Calculated properties

According to r²SCAN+SOC, the (110) surface of MgNb2Ir3 in P4/mmm (8.2 Å film) (remark: doubtful: it includes the strain energy of another functional's geometry) has a surface formation energy of 2.4 J m⁻². According to DFT-HSE06, the MgGa2Te4(101) surface in I-42m, tetragonal (film thickness 10.7 Å) has a surface formation energy of 0.3 J m⁻². According to DFT-PBEsol, the Rh2Sn(001) surface in Pnma, orthorhombic (film thickness 8.0 Å) has a surface formation energy of 1.8 J m⁻². According to DFT-PBEsol, the BaCuSn(100) surface in P4/nmm, tetragonal (film thickness 9.4 Å) has a surface formation energy of 0.7 J m⁻². At the DFT-HSE06 level, the RbBrF2(11-20) surface in R-3m, rhombohedral (film thickness 9.1 Å) shows a surface formation energy of 0.1 J m⁻². At the DFT-r2SCAN level, the Si5C3(11-20) surface in P3m1, trigonal (film thickness 7.9 Å) shows a surface formation energy of 1.4 J m⁻². According to r²SCAN+rVV10, the Co3CuAl4(110) surface in P2/m, monoclinic (film thickness 4.6 Å) has a surface formation energy of 1.9 J m⁻². At the DFT-r2SCAN level, the Mo2Ru3Ni(11-20) surface in P-6m2, hexagonal (film thickness 6.8 Å) (remark: doubtful) shows a surface formation energy of 2.7 J m⁻². At the r²SCAN+SOC level, the CeRu4Sn6(001) surface in I-42m, tetragonal (film thickness 14.6 Å) (remark: doubtful: it includes the strain energy of another functional's geometry) shows a surface formation energy of 1.5 J m⁻². At the MEAM (force field) level, the Fe8Pt(100) surface in I4/mmm, tetragonal (film thickness 12.8 Å) shows a surface formation energy of 2.5 J m⁻². At the HSEsol level, the Y3NiGa3Si2(10-10) surface in P-62m, hexagonal (film thickness 11.8 Å) (remark: doubtful: it includes the strain energy of another functional's geometry) shows a surface formation energy of 1.2 J m⁻². According to PET-OMat-S (machine-learned potential), the Mn2Ag2AsS6(110) surface in C2/m, monoclinic (film thickness 5.1 Å) (remark: not the ground state) has a surface formation energy of 0.5 J m⁻². According to DFT-HSE06, the CoNi2Zn(11-20) surface in R-3m, rhombohedral (film thickness 5.0 Å) (remark: doubtful: it includes the strain energy of another functional's geometry) has a surface formation energy of 1.3 J m⁻². At the DFT-HSE06 level, the LaRh2CoGa4(11-20) surface in R-3m, rhombohedral (film thickness 8.3 Å) (remark: doubtful: it includes the strain energy of another functional's geometry) shows a surface formation energy of 1.4 J m⁻². At the DFT-HSE06 level, the Tl3In2I5(110) surface in C2/m, monoclinic (film thickness 9.2 Å) shows a surface formation energy of 0.1 J m⁻². According to WC, the ordered In0.4Ga0.6As0.2Sb0.8(100) surface in Imm2, orthorhombic (film thickness 8.7 Å) (remark: doubtful: it includes the strain energy of another functional's geometry) has a surface formation energy of 0.5 J m⁻². At the DFT (LDA) level, the Sn2Te5(100) surface in C2/m, monoclinic (film thickness 11.7 Å) (remark: doubtful: it includes the strain energy of another functional's geometry) shows a surface formation energy of 0.2 J m⁻². At the DFT-PBEsol level, the gadolinium chromate(V) zircon(110) surface (film thickness 10.1 Å) shows a surface formation energy of 0.7 J m⁻². According to DFT-PBEsol, the Fe2Al(0001) surface in P-3m1, trigonal (film thickness 5.1 Å) has a surface formation energy of 2.8 J m⁻². At the PET-OMat-S (machine-learned potential) level, the Ti2Rh4Ni2B(101) surface in I4/mmm, tetragonal (film thickness 17.7 Å) shows a surface formation energy of 2.0 J m⁻². At the r²SCAN+D3(BJ) level, the lutetium pyrogermanate(110) surface in C2/m, monoclinic (film thickness 16.1 Å) shows a surface formation energy of 1.2 J m⁻². At the MACE-MPA-0 (machine-learned potential) level, the FeRhPd(110) surface in P4/nmm, tetragonal (film thickness 5.7 Å) shows a surface formation energy of 1.9 J m⁻². At the vdW-DF2 level, the barium monoxide(10-10) surface in P63/mmc, hexagonal (film thickness 15.6 Å) (remark: doubtful: it includes the strain energy of another functional's geometry) shows a surface formation energy of 0.5 J m⁻². At the DFT (LDA) level, the Co5Cu2(11-20) surface in R-3m, rhombohedral (film thickness 4.9 Å) (remark: doubtful: it includes the strain energy of another functional's geometry) shows a surface formation energy of 3.1 J m⁻².